Calculated properties

* CsIrS2 (P6_3/mmc): PET-OMat-S (machine-learned potential) bulk modulus 62 GPa